Calculated properties

At the rev-vdW-DF2 level, the reaction CH2C(CH2)NC* → CH2CCH2* + CN* on Ni-terminated δ-Ni2Si(100) (axes b < a < c) precovered with 8.6 SiCl per nm² (1.05 nm² of surface per periodic cell) (remark: the layer has a lower arrangement that the search missed; the layer rearranges into a higher form than its reference, and a lower one may exist) shows a N-C distance in the transition state (breaking bond) of 1.84 Å, a magnitude of the transition state's imaginary frequency (rigid slab) of 514 cm-1, a net Bader charge on the adsorbate in the transition state of -0.26 e and a zero-point correction to the forward barrier of -0.03 eV.